First-principles data

NiAsO4 (I41md); SCAN0; maximum atom-resolved spin moment: 1.268 μ_B